Task: estimate the r²SCAN+SOC result for the (110) surface plane of tetragonal Nb5Ru3 (space group P4/mmm, #123) (d_slab = 6.7 Å) (remark: doubtful: it includes the strain energy of another functional's geometry).
Answer: γ_surf 2.32 J m⁻²

Q: What does r²SCAN give for the (010) surface plane of monoclinic ordered In0.5Al0.5P0.5As0.5 (space group Cm, #8) (d_slab = 6.1 Å)?
A: The γ_surf is 0.81 J m⁻².

Task: estimate the GGA-PBEsol result for the (11-20) surface plane of rhombohedral Zr2Ni3Sn2 (space group R3m, #160) (d_slab = 6.5 Å).
Answer: γ_surf 1.80 J m⁻²

Q: What does HSE06 give for the (001) surface plane of monoclinic Ag6Al (space group C2/m, #12) (d_slab = 12.6 Å) (remark: doubtful: it includes the strain energy of another functional's geometry)?
A: The γ_surf is 0.97 J m⁻².

Q: What does r²SCAN+D4+SOC give for the (100) surface plane of tetragonal BaGa (space group I4/mmm, #139) (d_slab = 7.3 Å) (remark: doubtful: it includes the strain energy of another functional's geometry)?
A: The γ_surf is 0.69 J m⁻².

Q: What does PET-OMat-S (machine-learned potential) give for the (110) surface plane of cubic VMn2Ga (space group Fm-3m, #225) (d_slab = 6.1 Å)?
A: The γ_surf is 2.02 J m⁻².

Q: What does PET-MAD-S 1.6 (machine-learned potential) give for the (110) surface plane of tetragonal Ba5AuAg4 (space group P4/mmm, #123) (d_slab = 8.5 Å)?
A: The γ_surf is 0.49 J m⁻².

Task: estimate the GGA-PBEsol result for the (311) surface plane of cubic Pt (space group Fm-3m, #225) (d_slab = 9.5 Å).
Answer: γ_surf 2.22 J m⁻²
As measured, Pt (Fm-3m) has a mean surface energy of 2.28 J/m² (solid at melting point).

Q: What does r²SCAN give for the (001) surface plane of orthorhombic WHg2TlF6 (space group Immm, #71) (d_slab = 9.7 Å)?
A: The γ_surf is 0.08 J m⁻².

Q: What does GGA-PBEsol give for the (010) surface plane of monoclinic TaV2N (space group C2/m, #12) (d_slab = 6.5 Å)?
A: The γ_surf is 2.57 J m⁻².

Task: estimate the HSE06 result for the (001) surface of Ti2ZnO (space group Cmcm) (4.1 Å film) (remark: doubtful: it includes the strain energy of another functional's geometry).
Answer: γ_surf 1.28 J m⁻²

Task: estimate the HSE06 result for the (100) surface plane of tetragonal LaRu2GeSi (space group I4mm, #107) (d_slab = 8.5 Å) (remark: doubtful: it includes the strain energy of another functional's geometry).
Answer: γ_surf 2.13 J m⁻²

Task: estimate the r²SCAN result for the (10-10) surface plane of 2H delafossite AgAlO2 (d_slab = 12.5 Å).
Answer: γ_surf 1.04 J m⁻²

Task: estimate the MACE-MPA-0 (machine-learned potential) result for the (100) surface plane of monoclinic Co3Ni2O8 (space group C2/m, #12) (d_slab = 4.4 Å).
Answer: γ_surf 0.87 J m⁻²

Task: estimate the vdW-DF3-opt1 result for the (101) surface plane of tetragonal HfMo2Ga2 (space group P4/mbm, #127) (d_slab = 10.6 Å) (remark: doubtful: it includes the strain energy of another functional's geometry).
Answer: γ_surf 2.51 J m⁻²

Q: What does vdW-DF2 give for the (010) surface plane of triclinic ordered Cd0.6Hg0.4S0.2Te0.8 (space group P1, #1) (d_slab = 6.7 Å) (remark: doubtful: it includes the strain energy of another functional's geometry)?
A: The γ_surf is 0.24 J m⁻².

Q: What does GGA-PBEsol give for the (10-10) surface of Y3Bi2S (space group P-3m1) (14.6 Å film)?
A: The γ_surf is 1.18 J m⁻².

Task: estimate the GGA-PBEsol result for the (101) surface of Rb2TcCl2Br4 (space group I4/mmm) (11.7 Å film).
Answer: γ_surf 0.08 J m⁻²

Task: estimate the HSE06 result for the (010) surface of Nb2IrPdSi2 (space group Pmc21) (22.0 Å film) (remark: doubtful: it includes the strain energy of another functional's geometry).
Answer: γ_surf 3.01 J m⁻²

Q: What does HSE06 give for the (010) surface plane of wolframite-type MgMoO4 (d_slab = 11.4 Å)?
A: The γ_surf is 0.42 J m⁻².

Task: estimate the HISS result for the (11-20) surface plane of rhombohedral Cs3K2AuAs2 (space group R-3m, #166) (d_slab = 11.9 Å) (remark: doubtful: it includes the strain energy of another functional's geometry).
Answer: γ_surf 0.29 J m⁻²

Q: What does r²SCAN+SOC give for the (11-20) surface plane of rhombohedral HgGa4Sb4Te (space group R3m, #160) (d_slab = 6.5 Å) (remark: doubtful: it includes the strain energy of another functional's geometry)?
A: The γ_surf is 0.47 J m⁻².

Q: What does BEEF-vdW give for the (100) surface plane of tetragonal BaMnFeP2 (space group I-4m2, #119) (d_slab = 7.6 Å) (remark: doubtful: it includes the strain energy of another functional's geometry)?
A: The γ_surf is 1.14 J m⁻².

Task: estimate the GGA-PBEsol result for the (001) surface plane of orthorhombic LiCaAs (space group Pnma, #62) (d_slab = 3.9 Å).
Answer: γ_surf 0.79 J m⁻²